Calculated properties

At the r2SCAN meta-GGA level, Ru2Si in #62 shows an interband ε2 (0.5 eV) of 71, an interband ε2 (0.75 eV) of 61, an interband ε2 (1 eV) of 44, an interband ε2 (1.25 eV) of 42, an interband ε2 (1.5 eV) of 41 and an interband ε2 (2 eV) of 32. At the r2SCAN meta-GGA level, Y8SiSe3S4 in #166 shows an energy of formation of -2.04 eV/atom. At the r2SCAN meta-GGA level, Au4Zn3 in #166 shows a states at the Fermi level per eV per atom of its element (Au 5d) of 0.067 and a states at the Fermi level per eV per atom of its element (Zn 3d) of 0.006. At the HSE06 hybrid DFT level, K3PO4 in #62 shows a calculated band gap of 5.82 eV.